First-principles data

r2SCAN predicts that a Ga vacancy with added 3 H near the interface of amorphous Al2O3 on amorphous InGaZnO4 (0.4 Å into the amorphous InGaZnO4 from interface 1) (remark: one site in one model; includes a wider rearrangement of the stack; not checked against measurements) has a binding energy (positive if bound) relative to 3 separate atoms of interstitial H 4.7 Å into the amorphous InGaZnO4 (Fermi level at the VBM of amorphous InGaZnO4) of -0.98 eV, a binding energy (positive if bound) relative to 3 separate atoms of interstitial H 4.7 Å into the amorphous InGaZnO4 (Fermi level at mid-gap of amorphous InGaZnO4) of 0.40 eV and a binding energy (positive if bound) relative to 3 separate atoms of interstitial H 4.7 Å into the amorphous InGaZnO4 (Fermi level at the CBM of amorphous InGaZnO4) of 1.60 eV.